DFT results

We ran PBEsol on rhombohedral SrZnNBr [No. 166] and found that its average volume per atom is 18 Å3/atom. We ran r2SCAN on orthorhombic MgCd3S2Te2 [No. 38] and found that its me* is 0.15 m₀. We ran vdW-DF-C09 on rhombohedral CoNiGe2Si2 [No. 166] and found that its density of states within about 0.2 eV of the Fermi energy is 0.209 states/eV per atom. We ran HSE06 on tetragonal AgCuZn4 [No. 123] and found that its average volume per atom is 18 Å3/atom. When tetragonal Hf2Ge [No. 140] (-1% uniaxial strain along [110]) is calculated with HSE06 (remark: without LO-TO splitting), the highest phonon wavenumber at q = 0 (without LO–TO splitting) is 254 cm-1. We ran r2SCAN+D3(BJ) on rhombohedral Bi2ScAlO6 [No. 146] (+0.75% biaxial strain in the (0001) plane) and found that its strain energy per atom is 1.432 meV per atom and its half-trace of the in-plane stress tensor (compression negative) is 2.502 GPa. When CsInBr2 [R-3m] (+2.25% biaxial strain in the (0001) plane) is calculated with WC, the calculated minimum vertical band gap is 2.859 eV. When triclinic CsScGeBr3Cl3 [No. 1] (on the lattice of RbScGeBr3Cl3) is calculated with MVS, the calculated minimum vertical band gap is 3.166 eV. We ran WC on B1 KCl (on the lattice of TlCl) and found that its calculated minimum vertical band gap is 5.072 eV. When unstrained KCl (rock-salt, Fm-3m) is measured, the band gap is 8.5 eV (approximate). When hexagonal LiZnP [No. 186] is calculated with PBEsol, the hole conductivity effective mass (directional harmonic mean) is 0.243 m₀, the G_Hill is 47.81 GPa, the E_Hill is 117.6 GPa, the single-crystal elastic constant C11 is 146.4 GPa and the single-crystal elastic constant C12 is 63.48 GPa. When rhombohedral NaLiTiTeO6 [No. 146] is calculated with r2SCAN+D3(BJ)-ATM, the hole conductivity effective mass (directional harmonic mean) is 3.701 m₀, the maximum phonon frequency at Γ (simulation cell) is 715.3 cm-1 and the ΔE_mix vs. R3 Na2TiTeO6 and R3 Li2TiTeO6 is 5.419 meV per atom. When rhombohedral Ge7Sb [No. 160] is calculated with HSE06 (remark: doubtful), the density of states within about 0.4 eV of the Fermi energy is 0.301 states/eV per atom. When orthorhombic BaSr3O4 [No. 65] is calculated with PBEsol+D3(BJ), the average volume per atom is 17 Å3/atom. When monoclinic Ca4P2IBr [No. 10] is calculated with r2SCAN, the density ρ is 3.124 g cm⁻³, the average nearest-neighbor distance ⟨dNN⟩ is 2.949 Å, the lattice parameter a is 7.384 Å, the b is 4.266 Å, the c-axis lattice parameter is 7.649 Å and the conventional unit-cell parameter β is 108.8 °. When orthorhombic Ca2BiSb2 [No. 71] (+1.2% biaxial strain in the (100) plane) is calculated with PET-MAD-S 1.6 (machine-learned potential), the strain energy per atom is 1.897 meV per atom and the half-trace of the in-plane stress tensor (compression negative) is 0.810 GPa. When Cu2Al3 [P-3m1] (+2.4% shear strain between [11-20] and [0001]) is calculated with EAM (force field), the strain energy per atom is 2.565 meV per atom and the stress in shear is 2.464 GPa.